Computed values

compound & symmetry & functional & ρλ along the worst axis [×10⁻¹⁶ Ω m²] \\
\hline
ScHfAg2Sn2 & P3m1 & r2SCAN & 26.9 \\